Computed values

Calculations on Li3BaCrN3 (R-3, no. 148) with r²SCAN yield a mean Bader basin volume (Li) of 3.2 Å³, a mean Bader basin volume (Ba) of 23.1 Å³, a mean Bader basin volume (Cr) of 11.4 Å³ and a mean Bader basin volume (N) of 18.5 Å³.
Calculations on CuAuSi2 (P2/m, no. 10) with r²SCAN yield a resistivity times mean free path along worst axis of 34.1 ×10⁻¹⁶ Ω m².
Calculations on LaRhGa2 (P21/m, no. 11) with r²SCAN yield a colour CIELAB (L*) of 78, a colour CIELAB (a*) of 1, a colour CIELAB (b*) of 2 and a colour CIELAB (C*) of 3.
Calculations on Sr2Sc2Bi2As (I4/mmm, no. 139) with r²SCAN+rVV10 yield an elastic constant (C11) of 120 GPa, an elastic constant (C12) of 19.1 GPa, an elastic constant (C13) of 12.4 GPa, an elastic constant (C33) of 98.7 GPa, an elastic constant (C44) of 16.2 GPa and an elastic constant (C66) of 24.2 GPa.
With r²SCAN, we obtain for EuGeN2 (I-42d, no. 122) a mean electron mass of 0.32 m_e.
With r²SCAN, we obtain for SrCu(CO3)2 (P-1, no. 2) a mean electron mass of 18.00 m_e.
With r²SCAN, we obtain for YPt2AlSi (P4/nmm) a bulk modulus of 153 GPa.
With r²SCAN, we obtain for CaAgZn2Ga2 (P-3m1, no. 164) a mean Bader basin volume (Ca) of 14.7 Å³, a mean Bader basin volume (Ag) of 19.1 Å³, a mean Bader basin volume (Zn) of 18.0 Å³ and a mean Bader basin volume (Ga) of 21.7 Å³.
With r²SCAN, we obtain for Ca2CoPt3Ge4 (P-4m2, no. 115) a states at the Fermi level per eV per atom of its element (Ca 3d) of 0.32, a states at the Fermi level per eV per atom of its element (Co 3d) of 0.70, a states at the Fermi level per eV per atom of its element (Pt 5d) of 0.25, a states at the Fermi level per eV per atom of its element (Ge 4s) of 0.050 and a states at the Fermi level per eV per atom of its element (Ge 4p) of 0.36.
Calculations on Li7Ca2CuN4 (Imm2) with r²SCAN yield a volume of 12.7 Å³/atom.
Calculations on La2YAu3 (Cmmm, no. 65) with r²SCAN yield a permittivity at 633 nm (ε1) of -5.2 and a permittivity at 633 nm (ε2) of 14.
With r²SCAN, we obtain for Tl2Gd3Cu5S8 (Cm, no. 8) an electrons per atom (filled shells, Tl 6s) of 1.9, a band centre from the valence band top (filled shells, Tl 6s) of -4.96 eV, an electrons per atom (filled shells, Tl 6p) of 0.9, an electrons per atom (filled shells, Gd 5d) of 2.0, an electrons per atom (filled shells, Gd 4f) of 7.1 and a band centre from the valence band top (filled shells, Gd 4f) of -4.95 eV.